Simulation summary

Task: estimate the CCSD(T)//ωB97X-D3(BJ) result for the gas-phase dissociation NMe3 → CH2NMe2 + H (parent molecule: trimethylamine) (remark: not checked against measurements).
Answer: bond dissociation energy at 0 K 3.92 eV

Q: What does harmonic transition-state theory on rev-vdW-DF2 give for the elementary step CCCCC* + * → CCCC* + C* on Ir(111) (remark: this method missed its lab check on barriers)?
A: The log10(kf/s⁻¹) at 200 °C is -0.7, the log10(kf/s⁻¹) at 300 °C is 1.6, the log10(kf/s⁻¹) at 400 °C is 3.2 and the log10 of the backward rate constant in site⁻¹ s⁻¹ at 300 °C and unit coverages is 1.2.

Q: What does PBE0-D3(BJ)//ωB97X-D3(BJ) give for gaseous ZrHCl⁻ (doublet, anion of: chlorohydridozirconium)?
A: The quartet-state electronic energy with respect to the doublet state is 0.01 eV.

Q: What does HSE06 on r2SCAN geometries give for an O atom (bonded to 3 In and 1 Zn at 1.95 to 2.24 Å) in amorphous InGaZnO4 (cooled at 270 K/ps) (defect-free, quenched sample 3) (remark: such values missed their lab check; a learned potential made the glass)?
A: The ¹⁷O quadrupole coupling constant (C_Q) is 1.80 MHz.

Task: estimate the rev-vdW-DF2 result for SiF on Si/Mo(110) at an Si precoverage of 14.3 atoms/nm² (surface cell area 1.12 nm²) (remark: this method missed its lab check on clean surfaces).
Answer: energy of formation from HF(g), SiH4(g) and H2(g) -1.42 eV and ΔΔE_ads vs. clean surface (positive = weaker binding) 1.24 eV

Task: estimate the r2SCAN+rVV10 result for one NO molecule in silicon (amorphous, hydrogenated, 10 at.% H, cell formula H12Si108) (remark: not checked against measurements; a learned potential made the glass; the search can miss sites where the gas takes an electron or reacts; for the intact gas, which may also react with the glass; may be too low, as a cell with no path isn't counted; in some cells the gas reacts beyond the saddle).
Answer: barrier to permeation (highest point of the easiest path through the glass, relative to the free gas, median from one cell) 1.20 eV, barrier to permeation with zero-point energy (highest point of the easiest path through the glass, relative to the free gas, median from one cell) 1.24 eV, barrier to diffusion (highest point of the easiest path through the glass, relative to the lowest site, median from one cell) 1.33 eV and barrier to diffusion with zero-point energy (highest point of the easiest path through the glass, relative to the lowest site, median from one cell) 1.33 eV

Q: What does LAK on r2SCAN geometries give for an O atom (bonded to 4 Zn at 1.92 to 1.99 Å) in amorphous In-Zn oxide (In:Zn = 1:1) (defect-free, quenched sample 4) (remark: such values missed their lab check; a learned potential made the glass)?
A: The ¹⁷O quadrupole coupling constant (C_Q) is -1.09 MHz.

Q: What does ωB97M-V//ωB97X-D3(BJ) give for electron-impact dissociative attachment of IrHF gas forming IrH and F⁻ (remark: not checked against measurements; a ground state's spin is unsure)?
A: The thermochemical threshold at 0 K is 0.66 eV.

Q: What does transition-state theory on HSE06-D3(BJ)//r2SCAN+rVV10 give for the reaction AcOH → C2H3O2* + H* (AcOH = acetic acid) on AlN(0001) with 75% of the surface Al atoms bearing NH2 and 25% bearing NH3 (1.00 nm² supercell, gas pressure 10 Pa) (remark: r2SCAN+rVV10 missed its lab check on sticking probabilities; the polar slab has an unscreened field)?
A: The log10 of the forward rate constant from the adsorbed state (s⁻¹) at 250 °C is 12.4, the log10 kr (reverse reaction, kr in s⁻¹) at 250 °C is 11.0 and the log10 of the forward turnover frequency in s⁻¹ at 250 °C, neglecting the reverse reaction is 4.4.

Q: What does ωB97X-D3(BJ) give for the vapor-phase oxidative addition (OA) step Fe(CO)4 + H2 → FeH2(CO)4?
A: The entropy of reaction at 298 K and 1 bar is -147.1 J/(mol K) and the ZPE contribution to the enthalpy of reaction is 21.9 kJ/mol.

Task: estimate the r2SCAN on r2SCAN+rVV10 geometries result for the reaction Si-H + CH3OH → Si-OCH3 + H2 of one molecule with one Si-H bond in hydrogenated amorphous silicon carbonitride (a-SiCN:H, 39 at.% H, Si36N22C28H54 cell) (one representative 1.49 Å bond, attacked Si coordinated by 2 H and 2 C, leaving H by 1 Si) (remark: the same calculation in r2SCAN+rVV10 missed its lab check on reaction energies; the glass is a bond-switching model).
Answer: overall reaction energy from the separated molecule and glass to the reacted glass and gaseous by-product (negative if exothermic) -0.74 eV

Q: What does ωB97M-V//r2SCAN+rVV10 give for an inhibitor layer of (dimethylamino)dimethyl(3,3,3-trifluoropropyl)silane (bound by SiMe2(C2H4CF3)(NMe2) + H* → SiC5H10F3* + C2H7N) on amorphous SiO2 with 4.1 OH per nm² (1.45 nm² cell) (remark: r2SCAN+rVV10 missed its lab check on layers' densities and losses; one patch of a glass that a learned potential made; the slab has a lower form)?
A: The saturation coverage, until sites run out or further molecules gain over 0.5 eV less than the first is 2.1 molecules per nm².

Task: estimate the ωB97M-V//ωB97X-D3(BJ) result for gaseous ZnCl(OCH2CF3) (name: chloro(2,2,2-trifluoroethoxo)zinc).
Answer: contribution of oxygen 2p atomic orbitals to the molecular orbital that loses an electron on vertical ionization 75 %, contribution of hydrogen 1s atomic orbitals to the molecular orbital that loses an electron on vertical ionization 10 %, contribution of carbon 2p atomic orbitals to the molecular orbital that loses an electron on vertical ionization 4 % and root-mean-square (RMS) radius of the orbital from which the electron is removed in vertical ionization 1.5 Å

Task: estimate the r2SCAN+rVV10 result for bis(ethylcyclopentadienyl)ruthenium adsorbed on a full inhibitor layer of trimethylamine (bound by NMe3 → C3H8N* + ½ H2; 3.2 per nm²), less one molecule per cell, on clean ruthenium (0001) surface (1.57 nm² supercell).
Answer: interatomic distance of the closest molecule–inhibitor hydrogen–hydrogen pair 2.04 Å, z-position of the precursor Ru relative to the top heavy atom of the undisturbed layer 2.7 Å and net Bader charge on the adsorbed molecule -0.06 e

Task: estimate the r2SCAN+rVV10//rev-vdW-DF2 result for the reaction Ti(N(CH3)2)2(Cp)* → Ti(N(CH3)2)2* + (Cp)* on Si-terminated TiSi(210) (axes b < c < a) (remark: the same calculation in rev-vdW-DF2 missed its lab check; the saddle has no imaginary mode on a rigid slab; the surface itself rearranges; DFT didn't follow the whole path).
Answer: reaction barrier measured from the adsorbed reactant 0.86 eV

Q: What does scalar-relativistic r2SCAN give for the Rb + Te system (two neutral atoms in free space) (lowest state found, E(AB) − E(A) − E(B)) (remark: not checked against measurements)?
A: The interaction energy at a separation of 2.2 Å is 2.032 eV, the interaction energy at a separation of 2.4 Å is -0.122 eV and the interaction energy at a separation of 2.6 Å is -1.262 eV.